gas-phase reaction Pt(CH3)2(cod) → Pt(CH3)(cod) + CH3, cod: 1,5-cyclooctadiene | RPBE//PBE0-D3(BJ) (remark: not checked against measurements) | reaction enthalpy at 298 K: 252.5 kJ/mol
the gas-phase ligand exchange Ga(CH3)3 + SiCl4 → Ga(CH3)2Cl + SiCl3CH3 | r2SCAN-D4//ωB97X-D3(BJ) (remark: not checked against measurements) | reaction enthalpy at 298 K: -84.0 kJ/mol
gas-phase reaction BHBr2 → BHBr + Br | ωB97M-V//PBE0-D3(BJ) (remark: not checked against measurements) | reaction enthalpy at 298 K: 427.5 kJ/mol
gas-phase reaction Mg(iPr)2 → MgH(iPr) + propene | PBE0-D3(BJ) (remark: not checked against measurements) | reaction enthalpy at 298 K: 83.8 kJ/mol | reaction entropy at 298 K and 1 bar: 157 J/(mol K)
gas-phase ligand exchange Ta((CH3)3CN)(N(CH3)2)3 + Si2H6 → TaH((CH3)3CN)(N(CH3)2)2 + CH3N(CH3)SiH2SiH3 | PW6B95-D3(BJ)//ωB97X-D3(BJ) (remark: not checked against measurements) | reaction enthalpy at 298 K: 53.7 kJ/mol
gas-phase reaction Hf(CH3O)3Cp + cyclo[OSiH2OSiH2] → Hf(OSiH2OSiH2OCH3)(CH3O)2Cp, second reactant: a molecular model of a siloxane ring of two Si; surface modeled: silica | PBE0-D3(BJ)//ωB97X-D3(BJ) (remark: not checked against measurements) | reaction enthalpy at 298 K: -163.9 kJ/mol
gas-phase reaction PH2(NCO) → PH + HNCO | CCSD(T)//PBE0-D3(BJ) (remark: not checked against measurements) | reaction enthalpy at 298 K: 199.7 kJ/mol
homogeneous gas reaction in which MoCl5 and BH3 swap ligands to yield MoHCl4 and BH2Cl | ωB97M-V//ωB97X-D3(BJ) (remark: not checked against measurements) | reaction enthalpy at 298 K: -53.0 kJ/mol | Gibbs energy of reaction at 100 °C and 1 bar: -63.2 kJ/mol | Gibbs energy of reaction at 200 °C and 1 bar: -65.5 kJ/mol | Gibbs energy of reaction at 300 °C and 1 bar: -67.7 kJ/mol | Gibbs energy of reaction at 400 °C and 1 bar: -69.9 kJ/mol
the gas-phase reaction Al(MeCp)I2 → AlHI2 + cyclo[C(CH2)CHCHCHCH] | rev-vdW-DF2//PBE0-D3(BJ) (remark: not checked against measurements) | reaction enthalpy at 298 K: 182.6 kJ/mol
gas-phase reaction CH3NCO → CH3N + CO | CCSD(T)//PBE0-D3(BJ) (remark: not checked against measurements) | reaction enthalpy at 298 K: 300.1 kJ/mol
the gas-phase reaction SiH3(NSi2H6) + H2O → SiH2(NSi2H6)(OH) + H2, NSi2H6: disilylamido | r2SCAN-D4//PBE0-D3(BJ) | reaction enthalpy at 298 K: -99.3 kJ/mol
the gas-phase ligand exchange InF3 + Al(CH3)2Cl → InClF2 + Al(CH3)2F | CCSD(T)//ωB97X-D3(BJ) (remark: not checked against measurements) | reaction enthalpy at 298 K: -86.8 kJ/mol
gas-phase protolysis InCp + HCOOH → In(HCOO) + CpH | PW6B95-D3(BJ)//ωB97X-D3(BJ) | reaction enthalpy at 298 K: 5.4 kJ/mol
gas-phase protolysis Cu(iPr-amd) + HCOOH → Cu(HCOO) + HiPr-amd, HiPr-amd: N,N'-diisopropylacetamidine, iPr-amd: N,N'-diisopropylacetamidinate | r2SCAN-D4//ωB97X-D3(BJ) (remark: the same calculation in ωB97M-V missed its lab check on transition metals' reaction enthalpies) | reaction enthalpy at 298 K: -17.9 kJ/mol
gas-phase reaction BiH2(OSiMe3) → BiH + SiMe3(OH) | r2SCAN-D4//PBE0-D3(BJ) (remark: not checked against measurements; spin-orbit coupling is treated only roughly) | reaction enthalpy at 298 K: 10.2 kJ/mol
gas-phase reaction Si(CH3)3(N(C(CH3)(NCH3))(CH3)) → Si(CH2)(CH3)(N(C(CH3)(NCH3))(CH3)) + CH4 | r2SCAN+rVV10//PBE0-D3(BJ) (remark: not checked against measurements) | reaction enthalpy at 298 K: 166.0 kJ/mol
gas-phase reaction HfCp2Me2 + H2O → HfCp2Me(OH) + CH4 | PBE0-D3(BJ) (remark: not checked against measurements) | reaction enthalpy at 298 K: -149.5 kJ/mol | reaction entropy at 298 K and 1 bar: -8 J/(mol K)
gas-phase ligand exchange Pt(MeCp)(CH3)3 + AlCl3 → Pt(MeCp)(CH3)2Cl + Al(CH3)Cl2 | PBE0-D3(BJ)//ωB97X-D3(BJ) (remark: not checked against measurements) | reaction enthalpy at 298 K: 59.8 kJ/mol
gas-phase reaction MoOI2 → MoI2 + O | rev-vdW-DF2//PBE0-D3(BJ) (remark: not checked against measurements) | reaction enthalpy at 298 K: 717.6 kJ/mol
gas-phase reaction Rh(MeCp)(chd) → Rh(chd) + MeCp, chd: 1,3-cyclohexadiene | ωB97M-V//PBE0-D3(BJ) (remark: not checked against measurements; unsure, as CCSD(T) disagrees; a structure keeps a stray imaginary mode) | reaction enthalpy at 298 K: 429.2 kJ/mol
gas-phase reaction HfCl4 + Si(OSiH3)3 → HfCl3 + SiCl(OSiH3)3, second reactant: a molecular model of an E′ centre, which is a threefold Si with an unpaired electron; surface modeled: silica | ωB97M-V//ωB97X-D3(BJ) (remark: not checked against measurements; strong spin-orbit coupling is left out) | reaction enthalpy at 298 K: -11.4 kJ/mol | Gibbs energy of reaction at 100 °C and 1 bar: -12.5 kJ/mol | Gibbs energy of reaction at 200 °C and 1 bar: -12.8 kJ/mol | Gibbs energy of reaction at 300 °C and 1 bar: -13.0 kJ/mol | Gibbs energy of reaction at 400 °C and 1 bar: -13.2 kJ/mol
gas-phase reaction Al(CH3CH(CH2)CH3)2(dmap) → Al(CH3CH(CH2)CH3)(dmap) + CH3CH(CH2)CH3, dmap: 1-dimethylamino-2-propoxide | RPBE//PBE0-D3(BJ) (remark: not checked against measurements) | reaction enthalpy at 298 K: 268.9 kJ/mol
gas-phase oxidative addition Ir(C2H4)Cp + H2 → IrH2(C2H4)Cp | PW6B95-D3(BJ)//ωB97X-D3(BJ) (remark: the same calculation in ωB97M-V missed its lab check on transition metals' reaction enthalpies) | reaction enthalpy at 298 K: -168.6 kJ/mol
gas-phase reaction BF3 → BF2 + F | ωB97M-V//PBE0-D3(BJ) (remark: not checked against measurements) | reaction enthalpy at 298 K: 712.7 kJ/mol